Simulation summary

formula; space group; functional; remark; result
monoclinic Cd2Zn2Hg2S3Se3; Cm; PBEsol; -; "median optical excitation energy 4.314 eV; ΔH_mix relative to Cd2Hg4S3Se3 (Cm) and Cd2Zn4S3Se3 (Cm) 12.44 meV atom⁻¹"
wurtzite aluminum arsenide; P6_3mc; HSE06+BSE; -; median optical excitation energy 4.373 eV
Ag3AsO4; R3c; HSE06; doubtful; median optical excitation energy 9.150 eV
Hf2Te3SCl4; Cm; HSE06+D3(BJ); -; median optical excitation energy 4.670 eV
cubic B4As3P; P-43m; QSGW; -; median optical excitation energy 6.632 eV
orthorhombic MgAlGaGeN4; Ima2; LC-ωPBE; -; median optical excitation energy 15.14 eV
rhombohedral ordered Sn1.5Ge0.5O3; R3; r2SCAN+rVV10; -; "median optical excitation energy 6.909 eV; ΔH_mix relative to Sn2O3 (R-3) and Ge2O3 (R-3) 44.93 meV atom⁻¹"
Ba3As2S8; P-3m1; LDA; -; median optical excitation energy 5.564 eV
In2AlPSb2; Pm; HSE06; -; median optical excitation energy 3.883 eV
monoclinic Na10CuAgAs4; P2/m; M06-HF; -; median optical excitation energy 7.932 eV
AgH4WNS4; I-4; r2SCAN+D3(BJ); -; median optical excitation energy 4.990 eV
VSe2H; R3m; HSE06+D3(BJ); -; median optical excitation energy 4.026 eV
cotunnite-type ZrO2; Pnma; r2SCANh; -; median optical excitation energy 9.270 eV
monoclinic Ag4SiGeS6; Cm; HSE06; -; "median optical excitation energy 6.817 eV; ΔH_mix relative to Ag2GeS3 (Cmc21) and Ag2SiS3 (Cmc21) 0.105 meV atom⁻¹"
monoclinic YScTa2O8; P2; evGW@r2SCAN; -; median optical excitation energy 11.16 eV
monoclinic barium aluminate; P2_1/m; HSE06; -; median optical excitation energy 13.63 eV
orthorhombic BaTeS3; Pnma; HSE06; -; median optical excitation energy 5.311 eV
orthorhombic Ag2GeS3; Cmc2_1; PBEsol; -; median optical excitation energy 4.053 eV
orthorhombic MgTeMoO6; P2_12_12; HSE06; -; median optical excitation energy 8.372 eV
monoclinic Sr4SnPbS6; C2; SCAN+rVV10; -; median optical excitation energy 4.808 eV
rhombohedral TlIn2WO3F3; R3; r2SCANh; -; median optical excitation energy 6.063 eV
orthorhombic FeOs3In12; Amm2; TM; -; median optical excitation energy 2.516 eV
monoclinic Bi2Sb2SeTe5; P2/m; B3LYP; -; median optical excitation energy 2.664 eV
tetragonal ordered Zn0.2Cd0.8Se; I-4; PBEsol+D3; -; median optical excitation energy 4.188 eV
monoclinic Ag2Ga2SSe3; C2; mBJ; -; median optical excitation energy 5.952 eV
orthorhombic ordered MgSb0.5As1.5; Cmc2_1; LDA; -; median optical excitation energy 2.822 eV
monoclinic NaAg3Al2B2S8; C2; HSE06; -; median optical excitation energy 7.275 eV
orthorhombic GeSeTe; I2_12_12_1; HSE06; -; median optical excitation energy 4.312 eV
monoclinic In2AlPAs2; Pm; HSE06; -; median optical excitation energy 4.561 eV
tetragonal Ag4CuAuV2Te8; I-4m2; DSH; -; median optical excitation energy 4.580 eV
monoclinic SnPb5S3Te3; Cm; mBJ; -; median optical excitation energy 2.877 eV
monoclinic In2Ga3BAs6; Pm; PBEsol0; -; median optical excitation energy 5.180 eV